First-principles data

At the SCAN level, an As_Te center in rocksalt lead telluride (Fm-3m, #225) (1 in 16) (remark: doubtful: it includes the strain energy of another functional's geometry) shows a substitutional energy of 1.26 eV. At the DFT (PBE) level, P substituting for Se in PdSe2 (Pa-3) (1 in 16) (remark: doubtful: it includes the strain energy of another functional's geometry) shows a substitutional energy of -0.17 eV. According to MACE-MPA-0+D3(BJ) (machine-learned potential), a B_C center in PdNa2C2 (P-3m1, #164) (1 in 12) has a substitutional energy of 1.08 eV. At the DFT (LDA) level, a C_N center (next to 1 Al and 3 Ga) in ordered Ga0.5Al0.5N (P3m1, #156) (1 in 18) (remark: doubtful: it includes the strain energy of another functional's geometry) shows a substitutional energy of 4.71 eV. At the PET-OMat-S (machine-learned potential) level, a Se_As center in silver arsenide (P63cm, #185) (1 in 6) shows a substitutional energy of -0.16 eV. According to LAK, a Cd_Al center (next to 8 Al, 2 Ti and 2 W) in Al6WTi (C2/m, #12) (1 in 18) (remark: doubtful: it includes the strain energy of another functional's geometry) has a substitutional energy of 1.54 eV. At the SevenNet-l3i5 (machine-learned potential) level, a La_Ca center in dicalcium germanide (I4/mmm, #139) (under +1.5% of biaxial strain in the (001) plane, 1 in 16) shows a substitutional energy of -0.20 eV. According to DFT (PBEsol), a Cd_Al center (12-fold site) in Al2CuIr (Cmme, #67) (under +1.2% of biaxial strain in the (010) plane (on the ordered crystal's own axes), 1 in 16) has a substitutional energy of 1.66 eV. At the RPBE level, Pb substituting for Sr in tetragonal SrHfO3 (I4/mcm) (1 in 8) (remark: doubtful: it includes the strain energy of another functional's geometry) shows a substitutional energy of 4.26 eV. According to SevenNet-0 (machine-learned potential), an Ag_Zn center in zinc silicate-II (1 in 8) has a substitutional energy of 3.47 eV. According to DFT (PBE), a Sn_Sc center in ScSbO4 (Cmmm, #65) (1 in 4) has a substitutional energy of 5.53 eV. According to DFT (PBE), a S_Sb center in CuAu-ordered GaSb0.5As0.5 (P-4m2, #115) (1 in 8) (remark: doubtful) has a substitutional energy of -0.27 eV. According to DFT (PBE), a Nb_Ta center (site 1 of 2) in TaSiC2 (P3m1, #156) (1 in 8) has a substitutional energy of 0.03 eV. According to rVV10, Pt substituting for Cu in Cu2Al3 (P-3m1) (1 in 12) (remark: doubtful: it includes the strain energy of another functional's geometry) has a substitutional energy of -2.08 eV. At the DFT (r2SCAN) level, a Zn_Ga center in GaCu2ScO4 (P-3m1, #164) (1 in 4) shows a substitutional energy of 1.53 eV. At the DFT (PBEsol) level, a C_N center (next to 6 Nb) in Nb2TaN3 (P-6m2, #187) (1 in 12) shows a substitutional energy of 1.95 eV.